Q: What does r²SCAN give for intermetallic Au$_7$CdAg$_2$ (C2/m)?
A: The atomic volume is 17.7 Å^3/atom.